Simulation summary

According to r2SCAN+rVV10, a film of Fm-3m RbCl(110) on R3m BaTiO3(11-20) has a work of separation of 0.555 J/m^2, a shortest distance across the interface of 2.73 Å and a potential step due to the interface dipole of -1.04 eV. At the r2SCAN+rVV10 level, a film of P4132 Mo3Al2C(110) on Pm-3m Ca3SnO(110) (remark: this method failed a lab check: work of separation) shows a work of separation of 1.96 J/m^2.